Calculated properties

## F at the Σ5 (310)[001] symmetric tilt grain boundary in bcc Mo, most stable site, one solute atom per 0.78 nm²
r²SCAN results
shortest F–Mo interatomic distance involving the solute: 2.14 Å
net Bader charge of the F solute: -0.82 e
Voronoi atomic volume of segregated F: 12.5 Å^3

## F at the Mo(110)/α-quartz SiO2(0001) coincidence interface with O-terminated SiO2, optimal segregation site, A = 1.19 nm² per solute, coincidence lattice of 17:6 surface meshes, azimuthal rotation 4.7°, SiO2 strained by -0.9% and -4.3%
r²SCAN results
remark: an idealized interface, with no sites tried inside the SiO2; the partner has distorted
shortest F–Mo interatomic distance involving the solute: 2.16 Å
shortest F–O interatomic distance involving the solute: 2.63 Å
net Bader charge of the F solute: -0.72 e
Voronoi atomic volume of segregated F: 14.8 Å^3